hexagonal Mg₃BN₃; DFT (r2SCAN); splitting of the top two valence bands: 0.00 eV
Sr₂OI₂ in Ibam, No. 72; r²SCAN+rVV10; splitting of the top two valence bands: 0.01 eV